Compound, Symmetry, System, Method, Result
InSbSSe₂, "P3m1, #156", "ultrathin sheet, 2 layers", r2SCAN+D3(BJ), average nearest-neighbor distance 2.730 Å; thickness d from the bottommost to the topmost atom 15.80 Å; mean spacing of neighbouring layers 9.431 Å
TiW₈(100), "I4/mmm, #139", 9.5 Å film, DFT (r2SCAN), average nearest-neighbor distance 2.639 Å; film thickness t from the outermost nuclear positions 7.910 Å; shortest interatomic distance 2.531 Å
LaAlGe₂(001), "Cmcm, #63", 4.7 Å film, DFT (r2SCAN), average nearest-neighbor distance 2.686 Å; film thickness t from the outermost nuclear positions 2.546 Å; shortest interatomic distance 2.493 Å
RhCo₂Ni₂Al₅(110), "P4/mmm, #123", 8.1 Å film, DFT (r2SCAN), average nearest-neighbor distance 2.435 Å; film thickness t from the outermost nuclear positions 6.226 Å; shortest interatomic distance 2.371 Å